Computed values

At the r2SCAN level, TiCrGe (space group I4/mmm) shows a bulk modulus K of 122 GPa.

According to r2SCAN, hexagonal BBeZr (space group P6_3/mmc) has a bulk modulus K of 177 GPa.

According to r2SCAN+rVV10, tetragonal Ni4Pd (space group I4/m) has a bulk modulus K of 215 GPa.

According to r2SCAN, tetragonal AgFePd2 (space group P4/mmm) has a bulk modulus K of 158 GPa.

According to r2SCAN, tetragonal Cu8O16Pb3 (space group P-4) has a bulk modulus K of 108 GPa.

At the r2SCAN level, TiFeCoSi (space group F-43m) shows a bulk modulus K of 210 GPa.

At the r2SCAN+U level, rhombohedral F6SnTi (space group R-3) shows a bulk modulus K of 10 GPa.

At the r2SCAN level, cubic H8HfSc3 (space group Pm-3m) shows a bulk modulus K of 113 GPa.

At the r2SCAN level, rhombohedral Cd3IrO6 (space group R-3) shows a bulk modulus K of 137 GPa.

At the r2SCAN+U level, tetragonal Ac2Cu2O5 (space group P4_2/m) shows a bulk modulus K of 127 GPa.

Experimentally, BaCO3 (witherite, Pnma) has a bulk modulus of 50.4 GPa (single crystal, 298 K, high-pressure X-ray diffraction). According to r2SCAN, BaCO3 (space group Pmmn) has a bulk modulus K of 67 GPa.

According to r2SCAN+U, tetragonal CrO4Sb (space group I4_1md) has a bulk modulus K of 218 GPa.

At the r2SCAN level, rhombohedral Al4Co4Ge3Mg4MnO24 (space group R-3) shows a bulk modulus K of 230 GPa.

According to r2SCAN, hexagonal GePdSc (space group P-62m) has a bulk modulus K of 132 GPa.

At the r2SCAN level, rhombohedral Co6Hf2SiW4 (space group R-3m) shows a bulk modulus K of 263 GPa.

According to r2SCAN+rVV10, orthorhombic AlAsBeTe (space group Pmn2_1) has a bulk modulus K of 68 GPa.

At the r2SCAN level, takedaite (B2Ca3O6) shows a bulk modulus K of 97 GPa.

According to r2SCAN, BaMnO2 (space group Imma) has a bulk modulus K of 82 GPa.

According to r2SCAN, orthorhombic Mn6PdTa (space group Amm2) has a bulk modulus K of 105 GPa.

According to r2SCAN, cubic Al2Fe (space group Fd-3m) has a bulk modulus K of 115 GPa.

According to r2SCAN, NaBaPoBr (space group P4/nmm) has a bulk modulus K of 22 GPa.

According to r2SCAN, orthorhombic Co2N (space group Pnnm) has a bulk modulus K of 197 GPa.

According to r2SCAN, cubic Cu2Ga5Ni4Sc2 (space group Pm-3) has a bulk modulus K of 137 GPa.

According to r2SCAN, rhombohedral Al2CrLi5Nb2O10 (space group R-3m) has a bulk modulus K of 156 GPa.